Computed values

We ran LDA on IrNiAg5 in Cm, #8 (remark: doubtful: it includes the strain energy of another functional's geometry) and found that its heat of formation is 0.3 eV atom⁻¹.

We ran LDA on BiSbTe3 in R3m, #160 (remark: doubtful: it includes the strain energy of another functional's geometry) and found that its heat of formation is -0.1 eV atom⁻¹.

When CsTaAs2O8 in C2/m is calculated with SevenNet-l3i5 (machine-learned potential), the heat of formation is -1.8 eV atom⁻¹.

When SrGaN in P4/nmm is calculated with vdW-DF2 (remark: doubtful: it includes the strain energy of another functional's geometry), the heat of formation is -0.7 eV atom⁻¹.

We ran PBEsol on BaCaPt2Ga2 in P-3m1, #164 and found that its heat of formation is -0.8 eV atom⁻¹.

When Cs2SnCl2At2 in I4/mmm, #139 is calculated with r2SCAN, the heat of formation is -1.6 eV atom⁻¹.

When NbNi2Zn3 in P4/mmm, #123 is calculated with r2SCAN-L (remark: doubtful: it includes the strain energy of another functional's geometry), the heat of formation is -0.2 eV atom⁻¹.

When Ce2PtRh5B2 in I4/mmm, #139 is calculated with PBEsol, the heat of formation is -0.7 eV atom⁻¹.

We ran MACE-MPA-0 (machine-learned potential) on BaCu2O2 in I4_1/amd, #141 and found that its heat of formation is -1.4 eV atom⁻¹.

When Ti6CuAlGa in P-6 is calculated with PET-MAD-S 1.6 (machine-learned potential), the heat of formation is -0.3 eV atom⁻¹.

We ran PET-OMat-S (machine-learned potential) on Hf6RuS in P-1, #2 and found that its heat of formation is -0.4 eV atom⁻¹.

We ran LDA on BaSrAu3 in Amm2, #38 (remark: doubtful: it includes the strain energy of another functional's geometry) and found that its heat of formation is -0.6 eV atom⁻¹.